tetragonal MnAu4 (space group No. 87) by PBE → density 16.18 g/cm³, energy above competing phases -16 meV/atom, cohesive energy 3.29 eV/atom, states at Fermi level 0.33 per eV per atom [observed: density = 16.7 g/cm³ (ordered tetragonal)]
hexagonal VO2 (vanadium dioxide) (space group No. 190) by r²SCAN+U → density 2.37 g/cm³, energy above competing phases 71 meV/atom [observed: VO2 (P21/c): density = 4.654 g/cm³]